At the r2SCAN level, Ti6BaO12 [No. 148] shows a ρ of 4.58 g/cc and a crystal binding energy relative to isolated atoms of 6.68 eV atom⁻¹.